Computed values

P63/mmc Ti3Al(0001) on Cmmm BiTi8O7(010) by r²SCAN+rVV10 → interface separation energy 2.97 J/m2, shortest distance across the interface 2.20 Å, V_CPD 0.929 eV
C2/c LiTa3O8(010) on I4/mmm Sr4As2O(001) by r²SCAN+rVV10 → interface separation energy 1.45 J/m2, shortest distance across the interface 2.43 Å, interface dipole Δ 1.66 eV
TiTe₂(0001) (P-3m1)/YOF(0001) (R-3m) interface by r²SCAN+rVV10 (remark: this method failed a lab check: work of separation) → interface separation energy 0.358 J/m2
RuAl(110) (Pm-3m)/SnSe(100) (Pnma) interface by r²SCAN+rVV10 (remark: this method failed a lab check: work of separation) → interface separation energy 1.46 J/m2
SrN₆(001) (Fddd)/SiGe(110) (F-43m) interface by r²SCAN+rVV10 → interface separation energy 0.782 J/m2, shortest distance across the interface 1.77 Å, interface dipole Δ -0.277 eV
PbBrF(001) (P4/nmm)/SnF₃(100) (Fm-3m) interface by r²SCAN+rVV10 → interface separation energy 0.353 J/m2, shortest distance across the interface 2.50 Å, interface dipole Δ -0.0361 eV
NaI(100) (Fm-3m)/SrTiO₃(100) (Pm-3m) interface by r²SCAN+rVV10 → interface separation energy 0.407 J/m2, shortest distance across the interface 2.50 Å, interface dipole Δ 0.743 eV
TiW(100) (Fd-3m) [bcc (100)]/BaSnO₃(100) (Pm-3m) interface by r²SCAN+rVV10 (remark: this method failed a lab check: work of separation) → interface separation energy 3.48 J/m2